Simulation summary

BaPt2Sb2 (I4/mmm) by HSE => density of states within about 0.2 eV of the Fermi energy 0.333 states/eV per atom
monoclinic K$_{2}$S$_{3}$Si (C2/m) by TPSS => theoretical minimum direct band gap 3.157 eV